Computed values

gas-phase reaction CuCp(NCMe) → CuCp + MeCN, NCMe: acetonitrile; PBE0-D3(BJ); Cu-N internuclear distance to the outgoing ligand in the undissociated reactant: 1.807 Å; summed Wiberg-Mayer bond order to the departing ligand: 0.46; k_rel (relaxed force constant) of the bond undergoing dissociation: 217 N/m; Bader charge of the leaving ligand in the reactant: -0.03 e; bond snapping energy (electronic, unrelaxed fragments): 161 kJ mol⁻¹
gas-phase reaction Cu(nacnac)(py) → Cu(nacnac) + pyridine, nacnac: N,N'-dimethyl-2,4-pentanediiminato, py: pyridine; PBE0-D3(BJ); Cu-N internuclear distance to the outgoing ligand in the undissociated reactant: 1.910 Å; summed Wiberg-Mayer bond order to the departing ligand: 0.34; k_rel (relaxed force constant) of the bond undergoing dissociation: 142 N/m; Bader charge of the leaving ligand in the reactant: -0.02 e; bond snapping energy (electronic, unrelaxed fragments): 128 kJ mol⁻¹